Calculated properties

| Compound | Space group | System | Theory | Result |
|---|---|---|---|---|
| TiCo6Ge6 | P6/mmm | -3% uniaxial strain along [11-20], other dimensions held | r2SCAN | mean distance to the nearest neighbour 2.400 Å; shortest distance from Ti to its first shell of neighbours 2.535 Å; longest distance from Ti to its first shell of neighbours 3.118 Å |
| In5GaAlN7 | R3m | -1.5% uniaxial strain along [0001], other dimensions held | r2SCAN | mean distance to the nearest neighbour 2.228 Å; shortest distance from In to its first shell of neighbours 2.283 Å; longest distance from In to its first shell of neighbours 2.311 Å |
| MgAg2ZrSe4 | I-4 | on the lattice of MgAg2TiSe4 | HSE06 | mean distance to the nearest neighbour 2.549 Å; mean distance from the Zr site to its 4 nearest neighbours 2.519 Å |
| Ga₂Sn₄BiAs | Aem2 | +3.6% biaxial strain in (001), no Poisson relaxation | r2SCAN | mean distance to the nearest neighbour 2.758 Å; shortest distance from Ga to its first shell of neighbours 2.697 Å; longest distance from Ga to its first shell of neighbours 2.755 Å |
| Mn2Fe5In | I4/mmm | on the lattice of Mn2Fe5Al | PBEsol | mean distance to the nearest neighbour 2.371 Å; mean distance from the In site to its 14 nearest neighbours 2.627 Å |
| TiWMoCo | Imm2 | +1% uniaxial strain along [010], other dimensions held | PBEsol | mean distance to the nearest neighbour 2.638 Å; shortest distance from W to its first shell of neighbours 2.628 Å; longest distance from W to its first shell of neighbours 3.130 Å |
| LaSm₅IrSe₂ | Amm2 | lattice fixed to that of LaLu₅IrSe₂ | PBEsol | mean distance to the nearest neighbour 2.904 Å; mean distance from the Sm site to its first shell of neighbours 2.955 Å |
| PtPd₂Al | P4/mmm | lattice fixed to that of PtPd₂In | r2SCAN | mean distance to the nearest neighbour 2.825 Å; mean distance from the Al site to its 12 nearest neighbours 2.835 Å |
| CdGeO3 | R3c | on the lattice of ZnGeO3 | r2SCAN | mean distance to the nearest neighbour 1.909 Å; mean distance from the Cd site to its 3 nearest neighbours 2.128 Å |
| ZrPt4S7Se3 | P3m1 | +1.6% biaxial strain in the (0001) plane, other dimensions held | r²SCAN+rVV10 | mean distance to the nearest neighbour 2.470 Å; shortest distance from S to its first shell of neighbours 2.419 Å; longest distance from S to its first shell of neighbours 2.560 Å |
| InGa₆As₃Sb₄ | R3m | lattice fixed to that of InGa₆P₃Sb₄ | r2SCAN | mean distance to the nearest neighbour 2.527 Å; mean distance from the As site to its 4 nearest neighbours 2.503 Å |
| In4AlAs5 | Cm | +1.5% biaxial strain in the (100) plane, other dimensions held | HSE06 | mean distance to the nearest neighbour 2.590 Å; shortest distance from In to its first shell of neighbours 2.645 Å; longest distance from In to its first shell of neighbours 2.682 Å |
| CoNiGe₂Si₂ | R3m | +3% biaxial strain in (0001), no Poisson relaxation | r2SCAN | mean distance to the nearest neighbour 2.345 Å; shortest distance from Si to its first shell of neighbours 2.266 Å; longest distance from Si to its first shell of neighbours 2.431 Å |
| ordered Hf₀.₅Ti₀.₅Au | C2/m | [100] axis strained by +3.6%, remaining dimensions unchanged | r2SCAN | mean distance to the nearest neighbour 2.864 Å; shortest distance from Hf to its first shell of neighbours 2.881 Å; longest distance from Hf to its first shell of neighbours 3.841 Å |
| V₂Nb₂O₇ | C2/m | lattice fixed to that of V₂Ti₂O₇ | r2SCAN | mean distance to the nearest neighbour 1.910 Å; mean distance from the Nb site to its 5 nearest neighbours 1.958 Å |
| Pb5HgS6 | C2/m | +1.6% biaxial strain in the (001) plane, other dimensions held | HSE06 | mean distance to the nearest neighbour 2.827 Å; shortest distance from Pb to its first shell of neighbours 2.833 Å; longest distance from Pb to its first shell of neighbours 3.244 Å |
| NpSi2 | C2/c | +3% biaxial strain in the (010) plane, other dimensions held | PBEsol | mean distance to the nearest neighbour 2.539 Å; shortest distance from Np to its first shell of neighbours 2.979 Å; longest distance from Np to its first shell of neighbours 3.132 Å |
| Ag₄Al₃ | I4mm | +2.4% biaxial strain in (001), no Poisson relaxation | r2SCAN | mean distance to the nearest neighbour 2.861 Å; shortest distance from Ag to its first shell of neighbours 2.820 Å; longest distance from Ag to its first shell of neighbours 2.986 Å |
| AgMnInTe₃ | Cm | up-up-down spin configuration | PBEsol | mean distance to the nearest neighbour 2.695 Å |
| orthorhombic TiNiSi | - | strained +1.2% in shear between [010] and [001] | r2SCAN | mean distance to the nearest neighbour 2.378 Å; shortest distance from Ti to its first shell of neighbours 2.569 Å; longest distance from Ti to its first shell of neighbours 2.899 Å |
| Pd₈Ni₃Pt | P1 | [100] axis strained by +1.6%, remaining dimensions unchanged | PBEsol | mean distance to the nearest neighbour 2.604 Å; shortest distance from Pt to its first shell of neighbours 2.578 Å; longest distance from Pt to its first shell of neighbours 2.971 Å |
| ordered Cd₀.₅Zn₀.₅Se | Pna2₁ | lattice fixed to that of CdZnS₂ | HSE06 | mean distance to the nearest neighbour 2.403 Å; mean distance from the Se site to its 4 nearest neighbours 2.451 Å |
| Sc₂InGaO₆ | R3 | [11-20] axis strained by +1.5%, remaining dimensions unchanged | r2SCAN | mean distance to the nearest neighbour 2.038 Å; shortest distance from Sc to its first shell of neighbours 2.065 Å; longest distance from Sc to its first shell of neighbours 2.212 Å |
| Cs2MgPbP2 | P-4m2 | on the lattice of Cs2MgCdP2 | r2SCAN | mean distance to the nearest neighbour 3.049 Å; mean distance from the Pb site to its 4 nearest neighbours 2.800 Å |